DFT results

Calculations on Fe-doped, O-deficient tetragonal Hf₀.₅Zr₀.₅O₂ (P42/nmc) with Fe on 12.5% of cation sites and compensating vacancies on 3.12% of O sites (stress-free, one quasi-random Hf14Zr14Fe4O62 cell) with HSE06 on r2SCAN+rVV10 geometries (remark: not checked against measurements; the tetragonal cell is distorted, and is tetragonal only on average) yield an E_HOMO − E_HOMO(polar Pca2_1 phase), anion-aligned of 0.06 eV and a ΔEC relative to the polar Pca21 phase (aligned at the anions) of 0.06 eV.
With PBEsol ΔSCF on r2SCAN+rVV10 geometries, we obtain for a C atom (in C9H24HfN3; bonded to 2 H, N and C; one of 3 alike) of the adsorbed product of the step Hf(NEtMe)4 → Hf(NEtMe)3* + NEtMe* on bare Ge(100), with buckled dimers (p(2×2)) (coverage 0.78 per nm²) (remark: its lab check passed, but had no case like this; the product may have lower forms) a C 1s core-level binding energy (CLBE, from the surface's pre-adsorption vacuum level, aligned to one measured peak) of 290.70 eV.
Calculations on the etch step *Ir + *OH + HBr(g) → *Ir-Br + H2O(g) (HBr turning OH into H2O; once the site has reacted with 1 HBr) on Ir(111), with a quarter layer of O in fcc hollows (2×2) (1.02 nm² cell) with RPBE//r2SCAN+rVV10 (remark: not checked against measurements; the reference surface relaxed to a lower form) yield an adsorption energy before reaction (negative if bound) of 0.01 eV, a ΔE (separated reactants → separated products) of -1.30 eV, an energy change from the separated reactants to the products as adsorbed, desorption not included of -1.34 eV and a desorption energy (E_des) of the gas-phase product of 0.04 eV.
Calculations on a Zn atom (bonded to 4 O; 3.16 Å from the defect) at an O vacancy (charge +2; the missing O was bonded to 2 In and 2 Zn; nearest metals In at 2.1 Å, Zn at 2.6 Å, Zn at 2.6 Å, In at 2.7 Å and Zn at 3.2 Å) in amorphous In-Zn oxide (In:Zn = 1:3) with r2SCAN (remark: not checked against measurements; a learned potential made the glass; includes a lasting rearrangement of the glass; without the cell's charged background, about 0.2 eV higher per unit of positive charge; with the core hole its sign may differ) yield an initial-state Zn 1s binding energy relative to the average for zinc in the defect-free film of -0.32 eV and an initial-state Zn 1s core-level shift (CLS) from the same atom's binding energy in the pristine structure of -0.29 eV.